Within PBEsol, KLiCdTe2 (space group I-4m2, No. 119) (remark: without LO-TO splitting) is found to have a top zone-centre optical mode of 284 cm-1. Within PET-OMat-S (machine-learned potential), Pd5Pb (space group R32, No. 155) (remark: without LO-TO splitting) is found to have a top zone-centre optical mode of 179 cm-1. Y2Si (space group R-3m) was studied in HSE06 (remark: without LO-TO splitting), where its top zone-centre optical mode equals 271 cm-1. Pb6CdSe7 (space group I4/mmm, No. 139) was studied in GFN1-xTB (tight binding) (remark: without LO-TO splitting), where its top zone-centre optical mode equals 169 cm-1. Within r2SCAN, Cd3ZnS3Te (space group Pm) (remark: without LO-TO splitting) is found to have a top zone-centre optical mode of 297 cm-1. Within r2SCAN, MnGaSi (space group I4/mmm, No. 139) (+1% equibiaxial strain in (001)) (remark: without LO-TO splitting) is found to have a top zone-centre optical mode of 476 cm-1. Within PET-MAD-S 1.6 (machine-learned potential), Sn2GeSTe2 (space group P3m1) (remark: without LO-TO splitting) is found to have a top zone-centre optical mode of 210 cm-1. InAlPAs (space group Pmm2, No. 25) was studied in PET-OMAD-S (machine-learned potential) (remark: without LO-TO splitting), where its top zone-centre optical mode equals 397 cm-1. Within PBEsol, Mg2GeZnO4 (space group Pmm2, No. 25) (in the unit cell of Mg2SnZnO4) (remark: without LO-TO splitting) is found to have a top zone-centre optical mode of 552 cm-1. PtSeSO8 (space group Cm, No. 8) (-1.6% equibiaxial strain in (010)) was studied in PET-OMat-S+D3(BJ) (machine-learned potential) (remark: without LO-TO splitting), where its top zone-centre optical mode equals 1272 cm-1. Within SevenNet-0 (machine-learned potential), In3GaP3As (space group Amm2, No. 38) (+2% equibiaxial strain in (001)) (remark: without LO-TO splitting) is found to have a top zone-centre optical mode of 312 cm-1. ScIn2AlN4 (space group Cmmm) (at 1.5 GPa) was studied in r2SCAN (remark: without LO-TO splitting), where its top zone-centre optical mode equals 675 cm-1. Ga3AlN3As (space group P3m1, No. 156) was studied in PBEsol (remark: without LO-TO splitting), where its top zone-centre optical mode equals 621 cm-1. Within vdW-DF-C09, AsSeCl (space group P3m1, No. 156) (+1.5% equibiaxial strain in (0001)) (remark: without LO-TO splitting) is found to have a top zone-centre optical mode of 274 cm-1. Co2Ag3 (space group R-3m, No. 166) was studied in PET-OMat-S (machine-learned potential) (remark: without LO-TO splitting), where its top zone-centre optical mode equals 210 cm-1. MgSc2Se4 (space group I-42m, No. 121) was studied in r2SCAN (remark: without LO-TO splitting), where its top zone-centre optical mode equals 299 cm-1. Within r2SCAN, MgSnZn2Te4 (space group C2/m, No. 12) (in the unit cell of CdSnZn2Te4) (remark: without LO-TO splitting) is found to have a top zone-centre optical mode of 197 cm-1. Mg2Cd2HgTe5 (space group Imm2, No. 44) was studied in r2SCAN (remark: without LO-TO splitting), where its top zone-centre optical mode equals 252 cm-1. In5Al3As4Sb4 (space group R3m, No. 160) was studied in PET-OMat-S (machine-learned potential) (remark: without LO-TO splitting), where its top zone-centre optical mode equals 346 cm-1. TiGe2O6 (space group P-31m, No. 162) was studied in PBEsol (remark: without LO-TO splitting), where its top zone-centre optical mode equals 743 cm-1. K2S2O5 (space group P2_1/m, No. 11) was studied in HSE06 (remark: without LO-TO splitting), where its top zone-centre optical mode equals 1216 cm-1. Pt9MgAl2 (space group P-3m1, No. 164) was studied in r2SCAN (remark: without LO-TO splitting), where its top zone-centre optical mode equals 284 cm-1. V5Ni (space group P2/m, No. 10) (+1% equibiaxial strain in (001)) was studied in MEAM (force field) (remark: without LO-TO splitting), where its top zone-centre optical mode equals 310 cm-1. Zr3Mo (space group Immm, No. 71) was studied in LDA (remark: without LO-TO splitting), where its top zone-centre optical mode equals 202 cm-1. AgCd2AlTe4 (space group I-42m, No. 121) (-1.5% equibiaxial strain in (001)) was studied in PBEsol (remark: without LO-TO splitting), where its top zone-centre optical mode equals 298 cm-1. Within PBEsol, Li4HF3 (space group Pm-3m) (remark: without LO-TO splitting) is found to have a top zone-centre optical mode of 943 cm-1. HfVZn (space group P4/nmm, No. 129) was studied in PBEsol (remark: without LO-TO splitting), where its top zone-centre optical mode equals 264 cm-1. Within PBEsol, CaLiP (space group P6_3/mmc, No. 194) (remark: without LO-TO splitting) is found to have a top zone-centre optical mode of 469 cm-1. Within rVV10, ordered PtSe0.75S1.25 (space group P3m1, No. 156) (remark: without LO-TO splitting) is found to have a top zone-centre optical mode of 311 cm-1. Within PBEsol, Mo2RhPt (space group Pmmm, No. 47) (remark: without LO-TO splitting) is found to have a top zone-centre optical mode of 226 cm-1. ZnAgRhH6 (space group F-43m) was studied in PBEsol (remark: without LO-TO splitting), where its top zone-centre optical mode equals 1964 cm-1. Within r2SCAN, CsCdCl3 (space group P6_3/mmc, No. 194) (remark: without LO-TO splitting) is found to have a top zone-centre optical mode of 251 cm-1.